## amorphous In-Ga-Zn oxide (In:Ga:Zn = 3:1:2), O atom (bonded to 1 In, 1 Ga and 2 Zn; 3.62 Å from the defect) at interstitial H (charge +1; as a hydroxyl; nearest metals Zn at 2.3 Å, Zn at 2.3 Å, Zn at 2.5 Å, In at 2.6 Å and In at 2.7 Å)
DFT-r2SCAN results
remark: such values missed their lab check; a learned potential made the glass
C_Q(¹⁷O): -3.76 MHz
asymmetry parameter of the nuclear quadrupole interaction: 0.58

## amorphous InGaZnO4 with a low mass density of 5.24 g cm⁻³, O atom (of a hydroxyl; neighbours In at 2.14 Å (which has 5 O), In at 2.16 Å (5 O), Zn at 2.26 Å (5 O); H at 0.984 Å; 0.98 Å from the defect) at interstitial H (charge +1; as a hydroxyl; nearest metals In at 2.6 Å, Zn at 2.6 Å, Ga at 2.7 Å, In at 2.8 Å and Zn at 2.8 Å)
LAK on r2SCAN geometries results
remark: such values missed their lab check; a learned potential made the glass
C_Q(¹⁷O): -5.25 MHz
asymmetry parameter of the nuclear quadrupole interaction: 0.69

## amorphous In-Ga-Zn oxide (In:Ga:Zn = 1:3:2), O atom (bonded to 1 In, 1 Ga and 2 Zn; 3.98 Å from the defect) at an O vacancy holding one H (charge +1; as H on metal; the missing O was bonded to 1 In and 2 Ga; nearest metals Ga at 1.9 Å, Ga at 1.9 Å, In at 2.7 Å, Zn at 3.4 Å and In at 3.5 Å)
LAK on r2SCAN geometries results
remark: such values missed their lab check; a learned potential made the glass
C_Q(¹⁷O): -1.25 MHz

## amorphous In-Ga-Zn-O (In:Ga:Zn = 4:2:3), O atom (bonded to 2 In and 1 Zn at 1.93 to 2.07 Å), defect-free, melt-quenched sample 5
r2SCAN with semicore states results
remark: such values missed their lab check; a learned potential made the glass; the sign means little, as η is near 1
C_Q(¹⁷O): 3.50 MHz